aqueous [CrO2(O2)(OH)]⁻, roughly trigonal bipyramidal, singlet, ligand bound by 2 O; ligand, in any protonation state: peroxide; B3LYP-D4/C-PCM with no outer waters; shortest bond length from Cr to the ligand's O: 1.824 Å; longest bond length from Cr to the ligand's O: 1.857 Å; bond length from Cr to oxo: 1.587 Å; bond length from Cr to hydroxide: 1.831 Å